Task: estimate the HSE06 result for Ir replacing Zn (Ir_Zn) (site 4 of 4) in 8H-ZnS (1 in 24).
Answer: lattice constant a 3.837 Å, lattice constant c 25.09 Å, mean distance from the doped site to its 4 nearest neighbours 2.372 Å and change in volume per atom 0.169 %

Q: What does PBEsol give for AlPd4YMg2(11-20) surface (R-3m) (4.5 Å film)?
A: The work function is 3.63 eV.

Q: What does r2SCAN give for CrRb2H5 (P4/mmm) (remark: not the ground state)?
A: The largest spin moment on one atom is 2.354 μB.

Task: estimate the HSE06 result for a neutral Sr vacancy (V_Sr) in TaSrNO2 (P4mm) (30-atom cell).
Answer: largest spin moment on one atom 0.506 μB

Task: estimate the HSE06 result for F substituting for B in YB6 (Pm-3m) (1 in 24).
Answer: density of states within about 0.4 eV of the Fermi level 0.104 states/eV per atom

Q: What does HSE06 give for La2MgP2(100) surface (P4/mbm) (11.5 Å film) (remark: doubtful: it includes the strain energy of another functional's geometry)?
A: The surface energy is 1.55 J/m².

Q: What does TM give for TaNa2CsS4(100) surface (I-42m) (14.4 Å film) (remark: doubtful: it includes the strain energy of another functional's geometry)?
A: The surface energy is 0.27 J/m².

Task: estimate the HSE06 result for Ge replacing Al (Ge_Al) in AlYN2 (P-4m2) (1 in 8) (remark: doubtful: it includes the strain energy of another functional's geometry).
Answer: substitution energy 3.36 eV